Formula & Case & Theory & Remark & Result \\
\hline
gas-phase ligand exchange between NbH$_2$F$_3$ and BH$_3$ to form NbH$_3$F$_2$ and BH$_2$F & - & r2SCAN-D4//ωB97X-D3(BJ) & not checked against measurements & Δ$_r$H(298 K) -7.5 kJ/mol \\
interstitial Sn in amorphous SiBCN containing 8% H & q = +4, average of the lowest-energy sites of the cells & r2SCAN & this method missed its lab check; the glass is a bond-switching model; the guest binds to a flaw of the glass in some cells & nearest-neighbor distance of Sn 2.26 Å \\
c-BP & Y$_\text{B}$ defect, neutral, Y relaxed off-center & PBEsol (partly with r2SCAN force constants) + T-matrix & not checked against measurements; from a small supercell, whose images affect the defect strongly & lowest phonon resonance frequency (sharp or broad resonance) in the scattering phase shifts 2.1 THz \\
Zr-O bond-breaking step in wet etching of ZrO$_2$ (modeled by the Zr(OH)$_3$-OZr(OH)$_3$ cluster) by liquid water & microsolvated by 3 additional waters, hydrolysis in pure water & ωB97M-V/SMD//B3LYP-D4 & this method missed its lab check; includes the metal's uptake of water; the metal may hold too few waters; forms with a further bridge, which can be much lower, were left out & electronic complexation energy (reactant complex minus separated reactants) -139.7 kJ/mol; electronic energy change from isolated reactants to the transition state for zirconium–oxygen bond cleavage -92.2 kJ/mol; electronic energy of the post-reaction complex with respect to the separated reactants -98.5 kJ/mol \\
interstitial O near the interface of amorphous SiO2 on amorphous InGaZnO4 & 5.7 Å into the amorphous InGaZnO4 from interface 1, bonded to 1 In + 1 O + 1 Zn at charge +2, bonded to 2 Ga + 1 In + 1 Zn at charge -2 & HSE06 & one site in one model; a metastable level; includes a wider rearrangement of the stack; the defect moves or rebonds away from this site; not converged with the cell's size; its depth differs with its charge; this method missed its lab check; includes rebonding & vertical charge transition level above the VBM of amorphous InGaZnO$_4$ (charge -1 → -2) 3.32 eV; reorganization energy in the final charge state, q = -1 → -2 1.88 eV; vertical charge transition level above the VBM of amorphous InGaZnO$_4$ (charge -2 → -1) 0.29 eV; reorganization energy in the final charge state, q = -2 → -1 1.16 eV; ΔQ (-1/-2) 17.0 amu^½ Å \\
an interstitial O2 molecule in amorphous Ga-Zn oxide (Ga:Zn = 1:2) & charge -2, as a peroxide ion, with O bonded to Zn at 1.99 Å, Zn at 2.01 Å, Zn at 2.37 Å, and O bonded to Ga at 2.03 Å, Zn at 2.11 Å & r2SCAN & a learned potential made the glass & length of the O-O bond 1.487 Å; highest local vibrational mode frequency of the defect (harmonic, frozen host) 838 1/cm; Bader charge averaged over those O atoms -0.72 e \\
non-crystalline GeSe$_2$ & one Ne atom, lowest-energy site in one cell, centered 3.58 Å from the nearest atom of the pristine glass, shortest contact Ne–Se 3.58 Å & rev-vdW-DF2 on r2SCAN+rVV10 geometries & not checked against measurements; a learned potential made the glass & solution energy (relative to the free gas, negative if bound) -0.09 eV \\
monoclinic HfO$_2$, space group P21/c, anion-doped with carbon (1.56% of anion sites) and containing 1.56% compensating oxygen vacancies & variable-cell relaxation to zero stress, Hf$_{32}$CO$_{62}$ supercell & r2SCAN+rVV10 & - & Hf effective coordination number 6.6; average length of bonds to Hf 2.126 Å; O effective coordination number 3.4; average length of bonds to O 2.127 Å; C effective coordination number 3.9; average length of bonds to C 2.139 Å \\